Calculated properties

crystal	case	method	remark	¹⁷O QCC (C_Q) [MHz]
low-density non-crystalline InGaZnO4 (mass density 4.75 g/cm³)	O atom (bonded to 3 In; 3.22 Å from the defect) at interstitial H (charge +1; as a hydroxyl; nearest metals In at 2.8 Å, In at 2.8 Å, Ga at 2.8 Å, In at 2.9 Å and Ga at 2.9 Å)	HSE06 on r²SCAN geometries	such values missed their lab check; a learned potential made the glass	6.13